Ti$_4$IrCo (P4/mmm) was studied in PET-OMat-S (machine-learned potential), where its ΔH$_f$ equals -0.50 eV per atom.
ordered Hf$_{0.75}$Zr$_{0.25}$CoNiIn (P-43m) was studied in r2SCAN+rVV10 (remark: doubtful: it includes the strain energy of another functional's geometry), where its ΔH$_f$ equals -0.40 eV per atom.
Within PET-OMat-S (machine-learned potential), NiTe (nickel(II) telluride) (I4/m) is found to have a ΔH$_f$ of -0.18 eV per atom. Measurements on NiTe (P63/mmc) find a formation enthalpy of -38 kJ/mol (298 K).
MgCd$_2$Se$_3$ (C2) was studied in MACE-MPA-0 (machine-learned potential), where its ΔH$_f$ equals -0.73 eV per atom.